According to HSE03, the (10-10) surface of MgRh3In2 (P-3m1) (7.7 Å film) has a calculated band gap Eg of 0.00 eV. According to hybrid DFT (HSE06), Ta2CN (Cmc21) has a calculated band gap Eg of 0.00 eV.